Simulation summary

DFT (r2SCAN) gives Ca6CuIn5 (Cmmm) a lightness in the CIE L*a*b* color space of 80, a color coordinate a* of 2, a CIE 1976 b* coordinate of 2 and a CIELAB chroma of 3.
r²SCAN+rVV10 gives the 119Sn Mössbauer parameters of Br2 Cd1 I6 Sn3 (C2/m, no. 12) an average isomer shift relative to CaSnO₃ or SnO₂ of 4.06 mm/s.
DFT (r2SCAN) gives the bismuth nickel sulfide Bi₄NiS₇ (C2/m, no. 12) a band center ε_3p − E_VBM of occupied S states of -2.54 eV.
DFT (r2SCAN) gives intermetallic TaMnRu₂ (Fm-3m, no. 225) a D(EF) with spin-orbit interaction of 0.81 per eV per atom and a cohesive energy including spin-orbit coupling of 6.14 eV per atom.
r²SCAN+rVV10 predicts that Pb4SeS3 (Cmmm) has an average electron effective mass of 0.19 m_0.
DFT (r2SCAN) predicts that the titanium platinum antimonide Ti₅PtSb₃ (P6₃/mcm, no. 193) has a spectral width of the hyperbolic regime of 0.00 eV and a mean interband ε″ (800–2500 nm) of 40.
DFT (r2SCAN) gives intermetallic Ca₄PdAu (P4/mmm, no. 123) a volume per atom of 29.9 Å³ per atom.
r²SCAN+rVV10 predicts that the rubidium uranium sulfide Rb₆US₆ (R-3, no. 148) has a Rb 4p PDOS per atom integrated over occupied states of 6.0, a band center ε_4p − E_VBM of occupied Rb states of -10.52 eV, a U 6d PDOS per atom integrated over occupied states of 2.9, a U 5f PDOS per atom integrated over occupied states of 2.7, a band center ε_5f − E_VBM of occupied U states of -0.89 eV and a S 3p PDOS per atom integrated over occupied states of 4.9.
DFT (r2SCAN) predicts that intermetallic Sr₃Zn₂Sn₇ (Cmmm, no. 65) has a D(EF) with spin-orbit interaction of 0.32 per eV per atom.
DFT (r2SCAN) predicts that the hafnium copper phosphide Hf₂CuP (P2₁/m, no. 11) has a 5d-projected local density of states at the Fermi level per eV per hafnium atom of 0.80, a 3d-projected local density of states at the Fermi level per eV per copper atom of 0.15 and a 3p-projected local density of states at the Fermi level per eV per phosphorus atom of 0.073.
DFT (r2SCAN) gives Pa2CH2 (P-3m1) an ε2^inter(0.5 eV) of 49, an ε2^inter(0.75 eV) of 35, an ε2^inter(1 eV) of 27, an ε2^inter(1.25 eV) of 18, an ε2^inter(1.5 eV) of 15 and an ε2^inter(2 eV) of 11.
DFT (r2SCAN) predicts that intermetallic LaYPdPt (Amm2, no. 38) has a worst-axis resistivity scaling figure of merit ρ0 × λ of 20.5 ×10⁻¹⁶ Ω m².
DFT (r2SCAN) predicts that the strontium plutonium niobium oxide SrPuNbO₆ (P-31c, no. 163) has a closest Nb–O contact distance of 2.00 angstrom, a closest Pu–O contact distance of 2.13 angstrom and a closest Sr–O contact distance of 2.57 angstrom.
r²SCAN shifted to the HSE06 gap predicts that the cesium indium tin fluoride CsInSn₂F₈ (P-1, no. 2) has a lowest photon energy with direct absorption coefficient α_dir ≥ 1 μm⁻¹ of 4.63 eV, a calculated blueshift of the absorption onset from the bandgap of 0.21 eV, a lowest photon energy with direct absorption coefficient α_dir ≥ 10 μm⁻¹ of 4.80 eV, a direct contribution to the absorption coefficient at 589 nm of 0.00 per μm and a limiting efficiency of a 0.5-micrometre-thick solar cell based on the direct absorption spectrum of 0.0 %.
r²SCAN+U shifted to the HSE06 gap predicts that In2VO5 (Pna21) has a zero-frequency electronic refractive index of 2.18, a high-frequency dielectric constant of 4.75, a n(589 nm) of 2.29, a zero-frequency electronic birefringence Δn(0) of 0.184, a 589 nm birefringence of 0.267 and a lowest photon energy with direct absorption coefficient α_dir ≥ 1 μm⁻¹ of 2.62 eV.
DFT (r2SCAN) gives Mg2(O2)F5 (Cmmm) an energy offset ΔE to the next same-spin valence band of 0.11 eV and a ΔE to VB top of opposite spin of 0.05 eV.
DFT (r2SCAN) gives the yttrium ruthenium platinum silicide Y₂RuPt₃Si₄ (P-4m2, no. 115) an ε2^inter(3 eV) of 12 and an ε2^inter(5 eV) of 8.8.
DFT (r2SCAN) predicts that intermetallic NbMn₄Ga (F-43m, no. 216) has a Mn quadrupolar coupling constant CQ (absolute value) of 31.0 MHz, a highest Mn NQR frequency of 8.57 MHz, a principal EFG component Vzz at the Ga site of -1.01 ×10²¹ V/m², a (Vxx − Vyy)/Vzz at the Ga site of 0.00, a Ga quadrupolar coupling constant CQ (absolute value) of 4.18 MHz and a highest Ga NQR frequency of 2.09 MHz.
DFT (r2SCAN) predicts that the barium calcium zinc sulfide BaCa₂ZnS₄ (Cmcm, no. 63) has a principal EFG component Vzz at the Ba site of 1.05 ×10²¹ V/m², a (Vxx − Vyy)/Vzz at the Ba site of 0.44, a Ba quadrupolar coupling constant CQ (absolute value) of 6.01 MHz, a highest Ba NQR frequency of 3.10 MHz, a principal EFG component Vzz at the Ca site of 1.32 ×10²¹ V/m² and a (Vxx − Vyy)/Vzz at the Ca site of 0.11.
DFT (r2SCAN) gives Hf2MnZn6 (P-3m1) a stiffness coefficient c11 of 184 GPa, a stiffness coefficient c12 of 70.6 GPa, a stiffness coefficient c13 of 88.9 GPa, a stiffness coefficient c33 of 141 GPa, a stiffness coefficient c44 of 50.7 GPa and a stiffness coefficient c14 of 21.8 GPa.
As measured, TlCl (Pm-3m) has a shear modulus of 9.2 GPa, a Young's modulus of 25 GPa, a Poisson's ratio of 0.33, a density of 7.004 g/cm³ (cubic) and a bulk modulus of 23.8 GPa. r²SCAN+rVV10 gives B2 thallium chloride a modulus of elasticity in shear of 13.3 GPa, a modulus of elasticity of 35.0 GPa, a Poisson's ratio ν of 0.32, a mass density of 7.30 g cm⁻³, a bulk modulus of 31.9 GPa and a universal anisotropy index A^U of 0.01.
DFT (r2SCAN) predicts that intermetallic AgZnGa₂ (C2/c, no. 15) has a volume per atom of 16.9 Å³ per atom.
DFT (r2SCAN) predicts that Ca(AsF3)(AsF6)2 (P212121) has an electron mass parallel to the a-axis of 1.8 m_0, a conduction-band effective mass along b of 4.9 m_0 and an electron effective mass me* along the c direction of 5.1 m_0.
DFT (r2SCAN) predicts that intermetallic Sc₃Ir₂Ga₃ (P-62m, no. 189) (remark: metallic, and in good metals electrons carry most of the heat) has a ratio of bulk modulus to shear modulus of 3.22, a longitudinal wave speed cL of 4.20 km s⁻¹, a shear sound velocity of 1.97 km s⁻¹, a mean sound velocity vm of 2.21 km s⁻¹, a Debye temp. of 252 K and a glass limit of κ_lat of 0.66 W/(m·K).